DFT results

the reaction O3* → O2* + O* on Ru(0001) precovered with 9.8 O per nm², 1.02 nm² cell by harmonic transition-state theory on r²SCAN+rVV10//rev-vdW-DF2 (remark: the same calculation in rev-vdW-DF2 missed its lab check on clean surfaces' barriers; any barrier to entering the layer is left out; no saddle was found on the path) → log10 of the reactive uptake coefficient at 300 °C, excluding site blocking by the layer 0.0